gaseous SrF, name: strontium monofluoride / PBE0-D3(BJ)//ωB97X-D3(BJ) (remark: not checked against measurements) / VIE: 5.51 eV / adiabatic ionization energy: 5.41 eV / EA (vertical): 0.89 eV / adiabatic electron affinity: 0.88 eV / anion vertical electron detachment energy (VEDE): 0.94 eV
gaseous P(SH)3, name: tris(sulfanyl)phosphine / ωB97M-V//ωB97X-D3(BJ) (remark: not checked against measurements) / VIE: 8.80 eV / adiabatic ionization energy: 8.45 eV / electron affinity (adiabatic, anion in loosely held pieces): 1.15 eV / VDE (anion optimizes to a loose complex of fragments): 1.97 eV
gaseous Hf(SH)3, name: tris(sulfanyl)hafnium / B2GP-PLYP-D3(BJ)//ωB97X-D3(BJ) (remark: not checked against measurements) / VIE: 7.27 eV / adiabatic ionization energy: 6.89 eV / EA (vertical): 1.17 eV / electron affinity (adiabatic, anion rearranged): 3.61 eV / vertical detachment energy (VDE) of the structurally rearranged anion: 4.52 eV
gaseous SeCl(NEtMe), name: chloro(ethylmethylamido)selenium / ωB97M-V//ωB97X-D3(BJ) (remark: not checked against measurements) / VIE: 8.68 eV / electron affinity (adiabatic, anion in loosely held pieces): 1.69 eV
gaseous n-C4F9, name: nonafluorobutyl radical / ωB97M-V//ωB97X-D3(BJ) (remark: not checked against measurements) / VIE: 10.13 eV / EA (vertical): 1.09 eV / anion vertical electron detachment energy (VEDE): 3.13 eV
gaseous Ta(NtBu)(NEt2)3, name: (tert-butylimido)tris(diethylamido)tantalum (TBTDET) / B2GP-PLYP-D3(BJ)//ωB97X-D3(BJ) (remark: not checked against measurements) / VIE: 7.03 eV / adiabatic ionization energy: 6.80 eV
gaseous TMDSO, name: 1,1,3,3-tetramethyldisiloxane / r2SCAN-D4//ωB97X-D3(BJ) (remark: this method's mean absolute error is over its lab check's limit) / VIE: 9.39 eV
gaseous Ir(EtCp)(CO), name: carbonyl(ethylcyclopentadienyl)iridium / PBE0-D3(BJ)//ωB97X-D3(BJ) (remark: not checked against measurements; a ground state's spin is unsure) / VIE: 6.96 eV / adiabatic ionization energy: 6.69 eV / EA (vertical): 1.23 eV / adiabatic electron affinity: 1.54 eV
gaseous Ru(allyl)Br(CO)3, name: (allyl)bromotricarbonylruthenium / r2SCAN-D4//ωB97X-D3(BJ) (remark: not checked against measurements) / VIE: 8.76 eV / adiabatic ionization energy: 8.35 eV / electron affinity (adiabatic, anion rearranged): 1.41 eV / vertical detachment energy (VDE) of the structurally rearranged anion: 2.68 eV
gaseous BMe2(NEt2), name: (diethylamino)dimethylborane / B2GP-PLYP-D3(BJ)//ωB97X-D3(BJ) / VIE: 8.73 eV
gaseous CH3CHFCH3, name: 2-fluoropropane / PBE0-D3(BJ)//ωB97X-D3(BJ) / VIE: 11.60 eV / adiabatic ionization energy: 10.66 eV
gaseous GaCl2(OtBu), name: (tert-butoxo)dichlorogallium / PBE0-D3(BJ)//ωB97X-D3(BJ) (remark: not checked against measurements) / VIE: 10.10 eV / adiabatic ionization energy: 9.32 eV / EA (vertical): 0.18 eV / adiabatic electron affinity: 1.50 eV / anion vertical electron detachment energy (VEDE): 2.98 eV